We ran DFT-PBEsol on the (11-20) surface of nickeline (NiAs) [P63/mmc] (3.6 Å film) and found that its average nearest-neighbour interatomic distance is 2.307 angstrom, its film thickness (nucleus to nucleus) is 2.323 angstrom and its shortest nearest-neighbor distance is 2.307 angstrom.